P2W (#12) | HISS | DOS near EF (about ±0.4 eV) 0.198 states/eV per atom
CuZnO2 (P3m1) | DFT-r2SCAN | lattice parameter a 3.192 angstrom | lattice parameter c 5.259 angstrom
Ta7V6 (#166), (10-11) surface plane, 12.9-Å-thick slab | BEEF-vdW | DOS near EF (about ±0.2 eV) 1.201 states/eV per atom
NbP2Ta (#5), substitutional Hf impurity at the Ta site (site 2 of 2), substitution level 1/9 | DFT-r2SCAN | substitutional energy -0.41 eV
AlGeTa4 (#124), substitutional Ti impurity at the Ta site, substitution level 1/16 | DFT-r2SCAN | substitutional energy -0.36 eV
Hg3MgSe2Te2 (#35), neutral Hg-on-Mg antisite, 32-site supercell, all Δμ = 0 relative to the elemental phases | DFT-PBEsol | energy of formation 1.59 eV
CeRuSn (#12) | r²SCAN+rVV10 | DOS near EF (about ±0.2 eV) 0.873 states/eV per atom
BaCa4Sr2 (#156) | PET-MAD-S 1.6 (machine-learned potential) | heat of formation 0.04 eV/atom
IrMnTiZn (#216), (110) surface plane, 8.5-Å-thick slab | mBEEF (remark: doubtful) | DOS near EF (about ±0.2 eV) 0.473 states/eV per atom | spin polarisation in the vicinity of the Fermi level 11.95 % | largest local magnetic moment (spin contribution) 4.065 Bohr magnetons
MoNbTaW (#216) | rMS-RPBEl | calculated band-gap energy 0.00 eV
CeIrSb (#62), (010) surface plane, 9.1-Å-thick slab | MS-B86bl | E_vac − E_CBM 3.56 eV
Ti2NbAl9 (Immm), neutral Ti vacancy, 36-atom cell | DFT-PBEsol (remark: doubtful: the average over energy may be far from the value at the Fermi level itself, and can even change the other way) | DOS near EF (about ±0.4 eV) 0.367 states/eV per atom
PtY5Zn4 (#123), (101) surface plane, 6.9-Å-thick slab | DFT-HSE06 (remark: doubtful: it includes the strain energy of another functional's geometry) | E_surf 1.25 J/m²
Cd2In2O5 (#160), (11-20) surface plane, 5.3-Å-thick slab | DFT-PBEsol | IP 5.48 eV
N3Zr4 (#139), (100) surface plane, 6.8-Å-thick slab | HSEsol (remark: doubtful: it includes the strain energy of another functional's geometry) | E_surf 1.76 J/m²
LaPtAlSi2 (I4mm), (100) surface, 8.7 Å film | HISS | calculated band-gap energy 0.00 eV
GeLa2Ni2Si (#187), neutral vacant Ni site (next to 3 Ge), 24 atoms/cell | DFT-PBEsol | DOS near EF (about ±0.4 eV) 0.899 states/eV per atom
HIOSr (#12) | vdW-DF-cx | heat of formation -2.15 eV/atom
In2N8Sc3Y3 (#10) | DFT-PBEsol | bulk modulus B 185 GPa
CLa4Se3 (#13), neutral vacant La site (next to 2 C and 4 Se), 32 atoms/cell | DFT-HSE06 | DOS near EF (about ±0.4 eV) 0.258 states/eV per atom
Pd3Sn4 (#2) | DFT-PBEsol | atomic volume 20.2 Å³ per atom
RbScO2, (110) film, about 10 Å thick (on the ordered crystal's own axes) | DFT-r2SCAN | IP 4.47 eV
S3Sc2 (#70), substitutional Au impurity at the Sc site (site 1 of 2), substitution level 1/16 | r²SCAN+D3(BJ) | substitutional energy 6.78 eV
CaGa2Pt (#63), (010) surface plane, 10.1-Å-thick slab | DFT-HSE06 (remark: doubtful: it includes the strain energy of another functional's geometry) | E_surf 0.85 J/m²
O9SnSr3Ti2 (#164), neutral vacant Sr site (site 2 of 2), 30 atoms/cell | DFT-PBEsol (remark: doubtful: the moment doesn't fit the electron count, so bands are partly filled on this k-mesh) | calculated widest gap in the density of states around EF 2.605 eV | calculated ε(lowest unoccupied) − ε(highest occupied) 0.000 eV
PdPtScZn (#119) | DFT-r2SCAN | DOS near EF (about ±0.4 eV) 0.388 states/eV per atom
I5KNa4 (#71), (100) surface plane, 9.2-Å-thick slab | HSE12 (remark: doubtful: it includes the strain energy of another functional's geometry) | E_surf 0.19 J/m²
cinnabar-type CdTe, substitutional As impurity at the Cd site, substitution level 1/12 | DFT-HSE06 | calculated ε(lowest unoccupied) − ε(highest occupied) 0.000 eV
AlGa2N2P (#186), substitutional C impurity at the P site, substitution level 1/6 | DFT-PBEsol | substitutional energy 0.33 eV
Ta3Mo (I4/mmm), (100) surface, 6.9 Å film | DFT (LDA) (remark: doubtful: it includes the strain energy of another functional's geometry) | E_surf 3.08 J/m²
TiAl3-type InPd3, substitutional vanadium impurity at the In site, substitution level 1/8 | DFT-r2SCAN (remark: doubtful) | M_tot per cell 2.001 Bohr magnetons
Cd3Zn2Te5 (Cm), (010) surface, 8.9 Å film | BEEF-vdW (remark: doubtful: it includes the strain energy of another functional's geometry) | E_surf 0.24 J/m²